amorphous InGaZnO4 (cooled at 3 K/ps), Zn atom (bonded to 4 O at 1.91 to 2.13 Å), defect-free, quenched sample 8 / LAK on r2SCAN geometries (remark: such values missed their lab check; a learned potential made the glass) / quadrupole coupling C_Q of ⁶⁷Zn: -27.1 MHz